Within HISS+SOC, Zn2Hg2CdTe5 (R3m, no. 160) is found to have a calculated band gap of 0.9 eV.

Within hybrid DFT (HSE06), ZnCdSeTe (I2_12_12_1, no. 24) (at 8 GPa) is found to have a calculated band gap of 1.9 eV.

Within PBEsol+U, Fe2As2O7 (C2/m) is found to have a calculated band gap of 1.0 eV.

Mg4S2SeTe (C2/m, no. 12) was studied in DFT (r2SCAN), where its calculated band gap equals 1.5 eV.

Within hybrid DFT (HSE06), AgAlS2 (P3m1) (+0.75% biaxial strain in the (11-20) plane) is found to have a calculated band gap of 2.9 eV. Measurements on unstrained AgAlS2 (chalcopyrite, I-42d) find a band gap of 3.13 eV.

Sn4Au2Pd (R-3m, no. 166) (uniaxially strained by +2% along [0001]) was studied in HISS+SOC, where its calculated band gap equals 0.0 eV.

Within DFT (r2SCAN), BiAlS3 (P21/m) is found to have a calculated band gap of 1.8 eV.

Within DFT-LDA, Zn3SeS2 (Cc, no. 9) is found to have a calculated band gap of 1.6 eV.

Within r²SCAN+D3(BJ), ThMgIBr5 (Cm, no. 8) is found to have a calculated band gap of 3.6 eV.

FrFeF6 (R-3m) (on the lattice of FrRuF6) was studied in hybrid DFT (HSE06) (remark: doubtful: two programs disagree under PBEsol), where its calculated band gap equals 4.1 eV.

thallium metaniobate (R3m, no. 160) was studied in DFT-LDA, where its calculated band gap equals 1.5 eV.

Within evGW0@PBEsol, Bi2ZnF8 (C2/m, no. 12) is found to have a calculated band gap of 7.5 eV.

Within DFT (PBEsol), AlRu2Si (Fm-3m, no. 225) (uniaxially strained by +0.5% along [110]) is found to have a calculated band gap of 0.0 eV.

Within DFT (PBEsol), Au2GeSb (R-3m, no. 166) is found to have a calculated band gap of 0.0 eV.

Mg2VO4 (C2/m) was studied in DFT (PBEsol), where its calculated band gap equals 0.2 eV.

Within hybrid DFT (HSE06), HfTaC2 (R3m, no. 160) is found to have a calculated band gap of 0.0 eV.

Within MS2, scandium orthoarsenate (I4_1/a, no. 88) is found to have a calculated band gap of 4.2 eV.

potassium aurate(III) (Cmcm, no. 63) was studied in DSH, where its calculated band gap equals 5.2 eV.

PbIn2GeI4Br2 (Cm, no. 8) was studied in r²SCAN+rVV10, where its calculated band gap equals 1.5 eV.

Within r²SCAN0, Ga2ZnSTe2Se (P1, no. 1) (+1.6% equibiaxial strain in (100), other strain components zero) is found to have a calculated band gap of 2.6 eV.

ScNaRb2Cl6 (Fm-3m, no. 225) was studied in hybrid DFT (HSE06), where its calculated band gap equals 5.6 eV.

δ′-niobium(III) nitride (P6_3/mmc, no. 194) (uniaxially strained by +0.75% along [1-100]) was studied in MN15-L, where its calculated band gap equals 0.0 eV. In experiments on unstrained NbN (phase not stated), the band gap is 0 eV (a metal, no gap).

fluorite-type In2Pt ((111) in-plane biaxial strain of -2.4%) was studied in hybrid DFT (HSE06), where its calculated band gap equals 0.0 eV.

Within MS0, KCd2InSe4 (I-42m) (+2% biaxial strain in the (001) plane) (remark: doubtful: it relaxed to a cell whose proportions differ from the given one's by over 8%) is found to have a calculated band gap of 1.0 eV.

Within r²SCAN+D3(BJ), Bi4Sb2S3 (P-3m1, no. 164) ((0001) in-plane biaxial strain of +2.25%) is found to have a calculated band gap of 0.6 eV.

BaCa2S3 (Immm) was studied in MS1, where its calculated band gap equals 2.5 eV.

CdLaSi2 (P-3m1, no. 164) was studied in DFT (r2SCAN), where its calculated band gap equals 0.0 eV.

Within hybrid DFT (HSE06), Pb2CdSeTe2 (I-4m2, no. 119) (constrained to the CdHg2SeTe2 lattice) is found to have a calculated band gap of 0.7 eV.

Within DFT (PBEsol), TiSi2C3 (P6_3mc, no. 186) (uniaxially strained by +3% along [0001]) is found to have a calculated band gap of 0.9 eV.

Mg4HgSTe4 (R3m) was studied in DFT (r2SCAN), where its calculated band gap equals 1.1 eV.

TiLa2PbO6 (P2_1/c, no. 14) was studied in DD-RSH-CAM+SOC, where its calculated band gap equals 3.5 eV.

Within HSEsol+SOC, Ta6AgPd3 (Amm2) is found to have a calculated band gap of 0.0 eV.